| Compound | Symmetry | Functional | Largest local spin magnetic moment μ_spin [Bohr magnetons] |
|---|---|---|---|
| cuprous hexafluoroantimonate | Fm-3m, cubic | HSEsol | 0.003 |
| cubic perovskite BaNpO3 | - | HSE06 | 2.586 |